Simulation summary

Compound & Symmetry & Theory & L* (CIELAB colour) & CIELAB a* & Yellowness (b*) & C* \\
\hline
LaRhGa2 & #63 & r2SCAN & 78 & 1 & 2 & 3 \\